With LDA, we obtain for ordered Sr0.5Ca0.5Zr0.5Ti0.5O3 (space group I-4) (-1% uniaxial strain along [100]) a lattice constant c of 8.004 Å, a density of 5.053 g/cm³, a mean distance to the nearest neighbour of 2.052 Å, a shortest distance from Ti to its first shell of neighbours of 1.929 Å, a longest distance from Ti to its first shell of neighbours of 1.946 Å and a mean transverse strain of 0.264 %.
Calculations on RuHfSr2O6 (space group P4/mmm) (-0.8% biaxial strain in the (100) plane) with PBE yield a lattice constant c of 4.024 Å, a density of 6.955 g/cm³, a mean distance to the nearest neighbour of 2.166 Å, a shortest distance from Sr to its first shell of neighbours of 2.838 Å, a longest distance from Sr to its first shell of neighbours of 2.879 Å and a strain normal to the (100) plane of 0.610 %.